Computed values

TiSiC2 [P3m1] by PBE => elastic stiffness c13 102.7 GPa, elastic stiffness c33 351.8 GPa, elastic stiffness c44 48.33 GPa, Poisson's ratio ν_H in the Hill approximation 0.304, speed of sound (longitudinal, polycrystalline) 9.116 km/s, S-wave velocity of the polycrystalline material 4.839 km/s
ordered AlSe0.75S0.25 [P3m1] by PBE+D3(BJ) => elastic stiffness c13 9.47 GPa, elastic stiffness c33 36.90 GPa, elastic stiffness c44 8.40 GPa, Poisson's ratio ν_H in the Hill approximation 0.252
GaAl5N6 (gallium aluminum nitride) [R3] by PBEsol => elastic stiffness c13 103.8 GPa, elastic stiffness c33 368.3 GPa, elastic stiffness c44 106.4 GPa, Poisson's ratio ν_H in the Hill approximation 0.255, empirically estimated Vickers hardness 17.72 GPa, speed of sound (longitudinal, polycrystalline) 9.734 km/s
ordered Ge0.125Si0.875C [P3m1] by r2SCAN => elastic stiffness c13 51.60 GPa, elastic stiffness c33 560.6 GPa, elastic stiffness c44 167.2 GPa, Poisson's ratio ν_H in the Hill approximation 0.159, empirically estimated Vickers hardness 29.67 GPa, speed of sound (longitudinal, polycrystalline) 11.60 km/s
YHfC2 (yttrium hafnium carbide) [R-3m] by PBEsol => elastic stiffness c13 115.1 GPa, elastic stiffness c33 327.0 GPa, elastic stiffness c44 131.9 GPa, Poisson's ratio ν_H in the Hill approximation 0.238, speed of sound (longitudinal, polycrystalline) 6.214 km/s, S-wave velocity of the polycrystalline material 3.645 km/s
GeCuPF [P4/mmm], fixed SnCuPF cell by PBE => elastic stiffness c13 28.14 GPa, elastic stiffness c33 209.0 GPa, elastic stiffness c44 26.38 GPa, Poisson's ratio ν_H in the Hill approximation 0.211, speed of sound (longitudinal, polycrystalline) 3.821 km/s, S-wave velocity of the polycrystalline material 2.312 km/s
InGa3Te2Se2 [P3m1] by r2SCAN+D3(BJ)-ATM => elastic stiffness c13 9.52 GPa, elastic stiffness c33 27.19 GPa, elastic stiffness c44 8.33 GPa, Poisson's ratio ν_H in the Hill approximation 0.243
YSi2TaO8 [I-4m2] by PBEsol => elastic stiffness c13 138.0 GPa, elastic stiffness c33 485.5 GPa, elastic stiffness c44 94.33 GPa, Poisson's ratio ν_H in the Hill approximation 0.302, speed of sound (longitudinal, polycrystalline) 7.809 km/s, S-wave velocity of the polycrystalline material 4.160 km/s
Li6BiAs (lithium bismuth arsenide) [P4/mmm] by r2SCAN => elastic stiffness c13 26.07 GPa, elastic stiffness c33 51.59 GPa, elastic stiffness c44 49.16 GPa, Poisson's ratio ν_H in the Hill approximation 0.176, speed of sound (longitudinal, polycrystalline) 4.229 km/s, S-wave velocity of the polycrystalline material 2.652 km/s
BaAlSn intermetallic [P-6m2], fixed BaAlGe cell by r2SCAN => elastic stiffness c13 35.60 GPa, elastic stiffness c33 91.27 GPa, elastic stiffness c44 39.77 GPa, Poisson's ratio ν_H in the Hill approximation 0.263, speed of sound (longitudinal, polycrystalline) 4.830 km/s, S-wave velocity of the polycrystalline material 2.738 km/s
ordered MgS0.8Se0.2 [I4/mmm] by LDA => elastic stiffness c13 41.48 GPa, elastic stiffness c33 158.3 GPa, elastic stiffness c44 53.92 GPa, Poisson's ratio ν_H in the Hill approximation 0.219, speed of sound (longitudinal, polycrystalline) 7.029 km/s, S-wave velocity of the polycrystalline material 4.218 km/s
HgSc2S4 [P-42m] by PBE => elastic stiffness c13 21.19 GPa, elastic stiffness c33 30.92 GPa, elastic stiffness c44 13.12 GPa, Poisson's ratio ν_H in the Hill approximation 0.329, speed of sound (longitudinal, polycrystalline) 3.324 km/s, S-wave velocity of the polycrystalline material 1.677 km/s